ωB97M-V//ωB97X-D3(BJ) gives gas-phase silyl group transfer between TaF5 and SiHCl3 producing Ta(SiCl3)F4 and HF (remark: not checked against measurements) a ΔH_rxn at 298 K of 179.9 kJ mol⁻¹, a free enthalpy of reaction Δ_rG at 100 °C and 1 bar of 184.1 kJ mol⁻¹, a free enthalpy of reaction Δ_rG at 200 °C and 1 bar of 186.1 kJ mol⁻¹, a free enthalpy of reaction Δ_rG at 300 °C and 1 bar of 188.0 kJ mol⁻¹ and a free enthalpy of reaction Δ_rG at 400 °C and 1 bar of 190.1 kJ mol⁻¹.
LAK on r2SCAN geometries predicts that a Zn atom (bonded to 5 O; 3.38 Å from the defect) at interstitial H (charge -1; as H on metal; nearest metals Ga at 1.6 Å, Zn at 2.0 Å, Ga at 2.6 Å, Ga at 2.9 Å and Ga at 3.0 Å) in amorphous In-Ga-Zn oxide (In:Ga:Zn = 1:3:2) (remark: such values missed their lab check; a learned potential made the glass; usually not the lowest form at this charge) has a ⁶⁷Zn NQCC (C_Q) of 28.6 MHz.
scalar-relativistic r2SCAN predicts that the F + Ge system (two neutral atoms in free space) (lowest state found, E_int/V_nn, with V_nn the nuclear repulsion energy) (remark: not checked against measurements) has a screening function at r = 1 Å of 0.00873, a screening function at r = 1.1 Å of 0.00476, a screening function at r = 1.2 Å of 0.00211, a screening function at r = 1.3 Å of 0.000364, a screening function at r = 1.4 Å of -0.000765 and a screening function at r = 1.5 Å of -0.00148.
transition-state theory on r2SCAN+rVV10 predicts that (cyclopentadienyl)tris(dimethylamido)hafnium adsorbed on a full inhibitor layer of HCOOH (bound by HCOOH + OH* → CHO2* + H2O; 4.1 per nm²) on amorphous SiO2 with 4.1 OH/nm² (supercell area 1.45 nm², p_gas = 10 Pa) (remark: not checked against measurements; one patch of a glass that a learned potential made; the slab has a lower form; with estimated vibrations) has a log10 θ_mol,eq (fractional, non-reactive) at 250 °C of -9.7.
optB88-vdW//rev-vdW-DF2 gives the surface reaction SiHI_ads → SiI_ads + H_ads on NiSi(010) terminated by both Ni and Si atoms (axis convention b < a < c) (remark: the same calculation in rev-vdW-DF2 missed its lab check) an activation energy from the adsorbed reactant of 0.47 eV.
r2SCAN+rVV10 predicts that the reaction N-H* + MoCl5 → N-MoCl4* + HCl at a full inhibitor layer of octylphosphonic acid (bound by OctPO3H2 + NH2* → PC8H18O3* + NH3; 4.3 per nm²), less one molecule per cell, on non-crystalline Si3N4 with 4.3 surface NH2 and 4.3 surface NH per square nanometer (1.16 nm² supercell) (remark: not checked against measurements; its edge-sharing tetrahedra may be unusually reactive; one patch of a glass that a learned potential made; the reference layer relaxed to a lower form; the slab has a lower form) has an E(separated products) − E(separated reactants) of 2.11 eV.
r2SCAN predicts that charge-compensated Gd/Si co-doped polar orthorhombic HfO2 (Pca2_1) with Gd on 6.25% and Si on 3.12% of cation sites and vacancies on 1.56% of O sites (fully relaxed, one Hf29Gd2SiO63 special quasirandom structure (SQS), single-domain, x_1 along the long axis and x_3 along P, with P referenced to fluorite) (remark: not checked against measurements) has an elastic stiffness coefficient c11 (Voigt notation) of 336 GPa, an elastic stiffness coefficient c22 (Voigt notation) of 377 GPa, an elastic stiffness coefficient c33 (Voigt notation) of 387 GPa, an elastic stiffness coefficient c23 (Voigt notation) of 127 GPa, an elastic stiffness coefficient c13 (Voigt notation) of 111 GPa and an elastic stiffness coefficient c12 (Voigt notation) of 129 GPa.
LDA gives wurtzite AlN with 25% Zn and 25% Zr on the cation sublattice (zero stress, single Al24Zn12Zr12N48 SQS, homogeneous polarization switching via the nonpolar h-BN-like phase) (remark: not checked against measurements) a polarisation switching barrier of 94.7 meV per formula unit, an energy of the switched state relative to the initial state, with the dopant sites unchanged of -4.1 meV per formula unit and a spontaneous polarization P_s (half the switched charge along c) of 107.2 μC/cm².
LAK predicts that cubic SrPt2 (Fd-3m) (r2SCAN-relaxed structure) has a ⟨v_F⟩ of 5.23 ×10⁵ m/s.
PBEsol ΔSCF on r2SCAN+rVV10 geometries predicts that a surface Ru atom (bonded to 9 Ru, and to O and C of the adsorbate; 1.2 Å below the adsorbate-free surface's top heavy atom; one of 2 alike) beside intact adsorbed CoCp(CO)2 on Ru(0001) with one hcp-bound O atom per four top-layer Ru atoms (2×2 periodicity) (adsorbed at an areal density of 0.99/nm²) (remark: its lab check passed, but had no case like this) has a BE(Ru 3d5/2) relative to the Fermi edge with single-line experimental calibration of 279.82 eV and an E_B(Ru 3d5/2) − E_B(substrate Ru 3d5/2) of -0.18 eV.
B3LYP-D4/C-PCM gives TS1 for Nb–O cleavage by HCl in the Nb2O5 cluster model NbO(OH)2-ONbO(OH)2 in aqueous solution (3 further explicit waters, etchant at 1 mol/L, its parts already together, a path on which the metal first binds the new group; at this point: Nb-Cl forms) a length of the Nb–O bond to the leaving group of 1.914 Å, an imag. freq. (abs. value) of 83 1/cm, a d(Nb–Cl) of the forming bond of 3.215 Å and an angle between the forming bond and the leaving-group bond of 77 degrees.
r2SCAN gives B on Ga's site next to O on As's site in zinc-blende GaAs (F-43m) (in its lowest form at each charge) a lowest eigenvalue of the elastic dipole tensor in charge state -1, with the Fermi level at the VBM (positive for lattice expansion) of -22.5 eV, a second-largest principal value of the elastic dipole tensor P_ij at q = -1 with the Fermi level at the valence band edge (positive sign for expansion) of -11.2 eV and an elastic dipole tensor, max. principal value (q = -1, E_F at VBM, > 0 for expansion) of -1.7 eV.
HSE06 on r2SCAN geometries predicts that an In atom (bonded to 4 O; 3.79 Å from the defect) at an O vacancy (charge +2; the missing O was bonded to 2 In, 1 Ga and 1 Zn; nearest metals Zn at 2.2 Å, Ga at 2.4 Å, In at 2.4 Å, In at 2.6 Å and Zn at 3.5 Å) in amorphous oxide with a metal composition of In:Ga:Zn = 2:1:1 (remark: such values missed their lab check, which had only other elements; a learned potential made the glass) has a QCC C_Q for In-115 of -278 MHz.
DD-RSH-CAM gives Cl substituting for O (ClO) in monoclinic WO3 (P21/c) (4e site, 2-fold W coordination, ⟨d⟩ = 1.97 Å) (remark: a further charge may be stable; this method missed its lab check) a highest stable defect charge state of 1 e and a lower limit of the stable charge states of 0.00 e.
a mean-field microkinetic model on r2SCAN+rVV10//rev-vdW-DF2 (worse than guessing on published processes) gives thermal ALD of MoSi2 on Si-terminated tetragonal MoSi2(112) from MoBr4, then SiH4, then H2 (doses: 10 Pa for 2 s then 100 Pa for 10 s then 100 Pa for 10 s, with 5 s purges) (remark: this model missed its lab check; growth from the precursor alone may be false; some by-products' volatility is assumed; saturation is unsure, as dense layers rebuild the surface; self-limited growth, off the film's composition) a net Mo gain per ALD cycle at a substrate temperature of 300 °C of 0.56 atoms/nm² and a net Si gain per ALD cycle at a substrate temperature of 300 °C of 0.44 atoms/nm².
CCSD(T)//PBE0-D3(BJ) predicts that the gas-phase reaction CoCp2 + H2O → CoCp(OH) + CpH (remark: not checked against measurements; the saddle lies below the separated products; a ground state's spin is unsure; a large T1 diagnostic; the products need a change of spin; the barrier from the reactants' complex may be much higher) has a one-step activation enthalpy at 298 K relative to the separated reactants of 147.5 kJ mol⁻¹.
r2SCAN+rVV10 predicts that a free-standing (110) film of 4 cation layers cut from rutile (P42/mnm) TiO2 (2×1 cell, with 2 NH3 taken up on each face per 38 Å² cell) (remark: not checked against measurements) has an effective coordination number (ECoN) of cation layer 1, counted from the surface (average of the two surfaces) of 5.4 and an effective coordination number (ECoN) of cation layer 2, counted from the surface (average of the two surfaces) of 5.7.
ωB97M-V//ωB97X-D3(BJ) gives the dissociation of RuClBr3⁻ into RuBr3 and Cl⁻ in the gas phase (remark: not checked against measurements; a ground state's spin is unsure) an E_diss at 0 K of 2.98 eV.
HISS gives normal Ga-O bond near the interface of a-Al2O3 on a-InGaZnO4 (2.3 Å into the amorphous InGaZnO4 from interface 1, total charge 0, reaction: among the atoms of Ga-O + H2, a step that breaks Ga-O, In-O, In-O, In-O, Zn-O, Zn-O, Zn-O, O-Al and H-H and forms In-O, In-O, Zn-O, Zn-H, Zn-O, O-H and O-Al) (remark: one path at one site in one model; a more direct path may be much lower; may include a change elsewhere in the stack; not checked against measurements) an E_TS − E(site⁰) − E(H2, gas) of 1.53 eV.
rev-vdW-DF2 on r2SCAN+rVV10 geometries predicts that individual Cu atom on a free-standing 1H-MoS2 membrane with a single-atom Mo vacancy (remark: not checked against measurements; the saddle is unconfirmed; leaving the opening costs more; this method shows no barrier at that structure) has an activation energy for penetration of the sheet from its lowest-energy site of -0.08 eV.
r2SCAN gives Si-doped InAs (F-43m, 5.6×10²⁰ cm⁻³, 3.12% of As sites substituted) (r2SCAN+rVV10 cell dimensions of the dopant-free crystal, periodic dopants in the neutral charge state, local point group -43m) (remark: not checked against measurements) a mean Si nearest-neighbour bond length of 2.556 Å, a distance of Si from the ideal lattice position of 0.00 Å and an average nearest-neighbor distance of the replaced atom in the undoped crystal of 2.634 Å.
r2SCAN+rVV10 predicts that one Pt atom on free-standing monolayer h-BN with a six-atom hole (one ring) (where it lands, in a periodic sheet of 66 atoms) has an E_HOMO − E_vac (atom side) of -5.09 eV and an energy of the lowest unoccupied state referenced to the atom-side vacuum level of -2.97 eV.
LDA gives a rutile-type TiO2–GeO2 superlattice with (100) interfaces (cation planes per layer: 3/3, stress-free, SG P2/m, axes: ideal rutile, single domain, const. strain, T = 0 K) (remark: the same calculation in r2SCAN+rVV10 missed its lab check; undoped rutile TiO2 comes out much too soft) a smallest eigenvalue of the static dielectric tensor of 26.1, a second-largest principal static dielectric constant of 40.5 and a max. principal static k-value of 112.
ωB97M-V//ωB97X-D3(BJ) predicts that the gas-phase abstraction Pt(MeCp)(CH3)3 + OH → Pt(cyclo[C(CH2)CHCHCHCH])(CH3)3 + H2O (remark: this method missed its lab check on activation energies) has an activation enthalpy ΔH‡ at 298 K for the doublet pathway from isolated reactants of -2.7 kJ mol⁻¹.